Task: estimate the DFT-r2SCAN result for w-GaN:Er with Er at 8.33% of cation sites (σ = 0, single SQS configuration, Ga₄₄Er₄N₄₈) (remark: not checked against measurements).
Answer: √(C33^D/ρ) 7.29 km/s

Q: What does rev-vdW-DF2 give for the reaction CH3C(CH3)O* → CH3CCH3* + O* on N/Ti-terminated TiN(100) (remark: not checked against measurements)?
A: The reaction energy with each species adsorbed separately is 0.43 eV.

Q: What does RPBE//rev-vdW-DF2 give for CH3CHCHC adsorbed on Si-terminated C54-TiSi2(111) (remark: the same calculation in rev-vdW-DF2 missed its lab check)?
A: The ΔE_form (ref. CH₄(g) and H₂(g)) is 5.22 eV.

Task: estimate the scalar-relativistic LDA result for the isolated neutral Ne–Pd diatomic system (lowest-lying state found, measured from the free-atom dissociation limit) (remark: not checked against measurements).
Answer: interaction potential at an internuclear distance of 1.8 Å 1.156 eV, interaction potential at an internuclear distance of 2 Å 0.315 eV, interaction potential at an internuclear distance of 2.2 Å 0.029 eV, interaction potential at an internuclear distance of 2.4 Å -0.060 eV and interaction potential at an internuclear distance of 2.6 Å -0.078 eV

Task: estimate the RPBE + transition-state theory with r2SCAN vibrations result for interstitial Li in LiAl [Fd-3m] (remark: the same calculation in r2SCAN missed its lab check on diffusion in compounds; the barrier is too low for transition-state theory).
Answer: log10 of the defect diffusion coefficient in cm²/s at 300 °C -3.6

Q: What does DFT-HSE06 give for an O vacancy near the interface of amorphous HfO2 on amorphous InGa3Zn2O8 (5.0 Å into the amorphous InGa3Zn2O8 from interface 1, at a site bonded to 2 Ga + 1 Zn) (remark: one site in one model; one charge is only metastable; the glass itself may hold the carrier; includes a wider rearrangement of the stack; a lower structure may be missing; this method missed its lab check)?
A: The +2/0 trap level above the valence band edge of amorphous InGa₃Zn₂O₈ is 3.56 eV, the trap level (+2/0) below EC of a-InGa₃Zn₂O₈ is -0.69 eV, the +2/0 trap level above the valence band edge of amorphous HfO₂ is 3.15 eV and the trap level (+2/0) below EC of a-HfO₂ is 2.41 eV.

Q: What does r2SCAN+rVV10 give for a slab model of the tetragonal HfO₂ (101) surface (P42/nmc, free-standing, 6 cation layers) (bare slab with 1 Ca replacing Hf in the second cation layer and 1 oxygen vacancy per 45 Å² in-plane cell, indices in the 3.6 × 3.6 × 5.2 Å basis) (remark: not checked against measurements; the doped film is only metastable)?
A: The solution energy (taking up rock-salt CaO and giving off monoclinic HfO2) is -0.824 eV per Ca and the doping-induced change in the vacuum level difference (dopant-side surface minus opposite surface) is -0.89 eV.

Q: What does rev-vdW-DF2 give for PCl₃ over Ru(0001) partly covered by a (2×2) O adlayer of one-quarter monolayer in hcp threefold hollows (undissociated, 0.99 molecules/nm²) (remark: at best metastable, as a reacted form is lower in r2SCAN+rVV10)?
A: The shortest bond from adsorbate P to surface Ru is 2.25 angstrom.

Task: estimate the r2SCAN+rVV10 result for the ligand transfer O* + COF2 → O-COF* + F*, which hands F to a top Hf atom (originally bonded to 5 O) on bare amorphous HfO2 (1.19 nm² cell) (remark: one patch of a glass that a learned potential made).
Answer: qTS(O) of the reacting atom (Bader) -1.27 e, qTS(Hf) of the reacting atom (Bader) 2.68 e, qTS(C) of the reacting atom (Bader) 2.39 e and qTS(F) of the reacting atom (Bader) -0.65 e

Task: estimate the DFT-r2SCAN result for a Sb-for-Y substitution (SbY) in C-type yttrium sesquioxide (q = -2, 6-fold coordinated Y site, host Y–O bond lengths 2.25–2.33 Å).
Answer: Bader atomic charge at a single Y site (distance to defect centre: 4.2 Å) 2.20 e and Bader atomic charge at a single Y site (distance to defect centre: 4.6 Å) 2.19 e

Task: estimate the LAK on r2SCAN geometries result for an In atom (bonded to 5 O and 1 H; to 5 O without the defect; 1.77 Å from the defect) at interstitial H (charge -1; as H on metal; nearest metals Zn at 1.6 Å, In at 1.8 Å, Ga at 2.5 Å, Zn at 3.0 Å and In at 3.2 Å) in amorphous InGaZnO4 (cooled at 270 K/ps) (remark: such values missed their lab check, which had only other elements; a learned potential made the glass; usually not the lowest form at this charge).
Answer: ¹¹⁵In NMR quadrupolar coupling parameter C_Q -251 MHz

Q: What does LAK on r2SCAN geometries give for an In atom (neighbours O at 2.13, 2.16, 2.19, 2.25, 2.26 and 2.38 Å; nearest metal Zn at 3.10 Å; 4.49 Å from the defect) at an O vacancy (charge +1; the missing O was bonded to 2 In, 1 Ga and 1 Zn; nearest metals Ga at 1.8 Å, Zn at 1.9 Å, In at 2.7 Å, In at 2.8 Å and Zn at 3.3 Å) in amorphous oxide with a metal composition of In:Ga:Zn = 2:1:2 (remark: not checked against measurements; a learned potential made the glass; the isotropic part lacks core polarization; this form is never the stable one in HSE06)?
A: The isotropic ¹¹⁵In HFCC is 67.5 MHz, the A_min(¹¹⁵In) (hyperfine principal value of smallest magnitude) is 66.0 MHz, the intermediate-magnitude principal value of the ¹¹⁵In hyperfine tensor is 66.0 MHz and the principal hyperfine parameter Aii of ¹¹⁵In (largest in magnitude) is 70.5 MHz.

Task: estimate the ωB97M-V/C-PCM//B3LYP-D4 result for the aqueous cleavage of the Si-O bond of SiF2-O in the ring SiF2O(SiH2O)4 (a cluster model of SiO2) by HF2⁻ (3 further explicit waters, etchant at 1 mol/L, associative path) (remark: this method missed its lab check; the change with temperature is unreliable).
Answer: common logarithm of the transition-state theory (TST) rate per bond per second in 1 molar etchant at 80 °C 6.9

Q: What does rev-vdW-DF2 give for In substituting for one Cu atom at a depth of 4.1 Å in Cu(111)?
A: The perpendicular height of indium measured from the outermost atoms of the clean surface is -4.08 angstrom, the distance of In from the ideal lattice position is 0.06 angstrom, the closest indium–copper contact distance is 2.61 angstrom, the In Bader charge is 0.37 e and the greatest distance moved by a host atom is 0.16 angstrom.

Task: estimate the r2SCAN+rVV10 result for Ce-doped monoclinic HfO₂ (P21/c) with 6.25% of cation sites substituted (in-plane lattice fixed to the polar phase's (001) plane at +2% biaxial strain, most stable orientation of this phase, one Hf₃₀Ce₂O₆₄ special quasirandom structure).
Answer: average Bader charge of Ce 2.41 e, average Bader charge of Hf 2.72 e and average Bader charge of O -1.35 e

Task: estimate the scalar-relativistic LDA result for the isolated neutral Ar–Tc diatomic system (lowest-lying state found, measured from the free-atom dissociation limit) (remark: not checked against measurements).
Answer: interaction potential at an internuclear distance of 0.6 Å 803.0 eV, interaction potential at an internuclear distance of 0.7 Å 489.1 eV, interaction potential at an internuclear distance of 0.8 Å 301.0 eV, interaction potential at an internuclear distance of 0.9 Å 183.3 eV, interaction potential at an internuclear distance of 1 Å 114.8 eV and interaction potential at an internuclear distance of 1.1 Å 73.73 eV

Q: What does ωB97M-V//ωB97X-D3(BJ) give for the gas-phase dissociation WOF4(NHMe2)⁺ (in loosely held pieces) → WOF4⁺ + HNMe2 (remark: not checked against measurements)?
A: The dissociation energy D_0 is 4.97 eV.

Q: What does harmonic transition-state theory on RPBE//rev-vdW-DF2 give for the HI(a) → H(a) + I(a) dissociation step on the W(110) facet (remark: the saddle is mainly another motion than the bond's breaking)?
A: The log10 of the forward rate coefficient in s⁻¹ at 200 °C is 12.3, the log10 of the forward rate coefficient in s⁻¹ at 300 °C is 12.4, the log10 of the forward rate coefficient in s⁻¹ at 400 °C is 12.4, the log10 of the site-normalized backward rate constant in s⁻¹ at unit coverages, 300 °C is -7.5 and the log10 of the reaction probability per incident gas molecule at 300 °C is -0.9.

Task: estimate the scalar-relativistic Hartree-Fock result for an isolated pair of neutral Ca and Rb atoms (lowest electronic state found, relative to the separate atoms) (remark: not checked against measurements).
Answer: interaction potential at an internuclear distance of 3.25 Å 0.891 eV, interaction potential at an internuclear distance of 3.5 Å 0.524 eV and interaction potential at an internuclear distance of 3.75 Å 0.282 eV

Task: estimate the r2SCAN+rVV10 result for the etch step *TiBr + HBr(g) → *TiBr-Br + H (on 1 O) (HBr splitting its H-Br bond; once the site has reacted with 1 HBr) on clean (101) surface of TiO₂ (anatase, I4_1/amd) (lateral cell size: 1.16 nm²).
Answer: ZPE correction to the reactant adsorption energy 0.03 eV

Task: estimate the DFT-r2SCAN result for an In atom (bonded to 5 O and 1 H; to 5 O without the defect; 1.90 Å from the defect) at interstitial H (charge -1; as H on metal; nearest metals In at 1.8 Å, In at 1.9 Å, Ga at 3.1 Å, Ga at 3.3 Å and In at 3.3 Å) in amorphous In-Ga-Zn oxide (In:Ga:Zn = 10:1:1) (remark: such values missed their lab check, which had only other elements; a learned potential made the glass; usually not the lowest form at this charge; includes a lasting rearrangement of the glass).
Answer: ¹¹⁵In NMR quadrupolar coupling parameter C_Q 144 MHz and EFG asymmetry parameter η 0.40

Q: What does ωB97X-D3(BJ) give for gaseous SbO2F⁻ (doublet, anion of: fluorodioxoantimony)?
A: The Hirshfeld charge on Sb is 0.40 e, the Hirshfeld charge per O atom is -0.53 e, the Hirshfeld charge on F is -0.34 e, the unpaired spin population on antimony from Hirshfeld analysis is 0.33, the unpaired spin population on each oxygen from Hirshfeld analysis is 0.32 and the unpaired spin population on fluorine from Hirshfeld analysis is 0.04.

Q: What does transition-state theory on HSE06-D3(BJ)//r2SCAN+rVV10 give for the reaction Si3H8(g) + H* → Si2H5* + SiH4(g) (exchange with a surface group; the molecule's Si atom gives one of its own H atoms to the leaving group, and takes the surface's) at a surface Ge atom on H-covered Ge(111) (1.25 nm² cell) (remark: not checked against measurements)?
A: The log10 of the number of barrier crossings per second per free site from the gas at 1 Torr, 300 °C is -9.3, the log10 of the number of barrier crossings per second per free site from the gas at 1 Torr, 400 °C is -7.7, the log10 of the number of barrier crossings per second per free site from the gas at 1 Torr, 500 °C is -6.5, the log10 k (s⁻¹) for barrier crossing from the adsorbed state, 300 °C is -2.1, the log10 k (s⁻¹) for barrier crossing from the adsorbed state, 400 °C is 0.1 and the log10 k (s⁻¹) for barrier crossing from the adsorbed state, 500 °C is 1.6.

Q: What does optB88-vdW//rev-vdW-DF2 give for the reaction 7 Al(C2H5)3(g) + TiF4(g) → Al3Ti(s) + 4 Al(C2H5)2F(g) + 13 C2H4(g) + 13/2 H2(g) (remark: this method missed its lab check, putting depositions too far uphill)?
A: The ZPE-uncorrected reaction energy (electronic energies only) is 10.13 eV, the thermodynamic driving force as ΔG of reaction at 200 °C, each gas at 1 bar is -1.26 eV, the thermodynamic driving force as ΔG of reaction at 300 °C, each gas at 1 bar is -3.27 eV and the thermodynamic driving force as ΔG of reaction at 400 °C, each gas at 1 bar is -5.25 eV.

Task: estimate the DFT-r2SCAN result for a Ga atom (neighbours O at 1.88, 1.90 and 1.90 Å; nearest metal Ga at 2.83 Å; 1.98 Å from the defect) with the most spin in its sphere at an O vacancy (charge +1; the missing O was bonded to 3 Ga; nearest metals Ga at 2.0 Å, Ga at 2.4 Å, Ga at 2.5 Å, Ga at 3.1 Å and Zn at 3.5 Å) in a-Ga-Zn-O (cation ratio Ga:Zn = 5:1) (remark: not checked against measurements; a learned potential made the glass; this method's Ga and In couplings were 30 to 70% too small in two measured radicals; the isotropic part lacks core polarization; this form is never the stable one in HSE06).
Answer: Fermi contact term of the ⁶⁹Ga nucleus 3844 MHz, ⁶⁹Ga principal HFCC (smallest in magnitude) 3764 MHz, principal ⁶⁹Ga HFCC (middle in magnitude) 3765 MHz and ⁶⁹Ga hyperfine principal value (largest in magnitude) 4003 MHz

Q: What does ωB97M-V without VV10//ωB97X-D3(BJ) give for gaseous SiMe2(NEt2) (name: (diethylamido)dimethylsilicon)?
A: The dipole moment is 1.10 D.

Q: What does ωB97M-V/SMD//B3LYP-D4 with 12 explicit outer waters give for the conversion of [GeF₃(OH)₃]²⁻ and HF to [GeF₄(OH)₂]²⁻ and H₂O in the aqueous phase (remark: not checked against measurements, and ωB97M-V/SMD's mean absolute error on binding constants is 1.8 log units)?
A: The log Keq at 25 °C is 5.9 and the standard Gibbs free energy of reaction at 25 °C is -33.9 kJ/mol.

Task: estimate the rev-vdW-DF2 result for cyclo[C(CHCH3)CHCHCHCH] adsorbed on Ru/Si-terminated CsCl-type RuSi(110).
Answer: shortest C–Ru bond length between adsorbate and surface 2.30 angstrom and maximum C-C bond length within the adsorbate 1.49 angstrom

Q: What does optB88-vdW//r2SCAN+rVV10 give for the reaction [C2H3O2]* + TiCl4 → Cl* + [C2H3O2]TiCl3 at a full inhibitor layer of acetic acid (bound by AcOH + OH* → C2H3O2* + H2O; 3.4 per nm²) on OH-terminated amorphous SiO₂ (4.1 OH nm⁻²) (1.45 nm² periodic slab model) (remark: not checked against measurements; an unconfirmed saddle; one patch of a glass that a learned potential made; the slab has a lower form)?
A: The TS energy relative to separated reactants is 0.49 eV and the activation barrier from the adsorbed state is 1.37 eV.

Q: What does scalar-relativistic ωB97M-V give for an isolated pair of neutral He and Ag atoms (lowest electronic state found, relative to the separate atoms) (remark: not checked against measurements)?
A: The interaction potential at an internuclear distance of 0.07 Å is 10980.3 eV, the interaction potential at an internuclear distance of 0.1 Å is 6374.6 eV, the interaction potential at an internuclear distance of 0.125 Å is 4396.1 eV, the interaction potential at an internuclear distance of 0.15 Å is 3189.1 eV, the interaction potential at an internuclear distance of 0.2 Å is 1881.1 eV and the interaction potential at an internuclear distance of 0.25 Å is 1223.0 eV.

Task: estimate the DFT-r2SCAN result for O interstitial at the (10-12) twin boundary in WC-type TaN (areal solute density 1/0.69 nm⁻²) (remark: not checked against measurements).
Answer: Rice-Wang change in work of separation per solute atom, solute at its most stable site on either fracture surface (negative if embrittling) -2.24 eV, segregation-induced change in ideal work of fracture per unit area, solute at its most stable site on either fracture surface -0.52 J/m² and E(solute at its most stable site on either fracture surface) − E(solute on an interstitial site in bulk TaN) -5.55 eV

Q: What does r2SCAN+rVV10 give for TiCl₄ on unpassivated RuO₂(110) (undissociated, 0.85 molecules/nm²) (remark: the slab's magnetism is unchecked; the slab's magnetism is probably much exaggerated; at best metastable, as a reacted form is lower in r2SCAN+rVV10)?
A: The E_def,surf is 0.11 eV, the energy cost of distorting the adsorbate from its free geometry to its adsorbed geometry is 0.07 eV, the interaction energy of the strained adsorbate and surface in the distortion/interaction analysis is -1.54 eV, the nonlocal dispersion contribution to the adsorption energy is -0.53 eV, the ΔE_ZPE on adsorption is 0.02 eV and the highest harmonic vibrational frequency of the adsorbate is 508 cm^-1.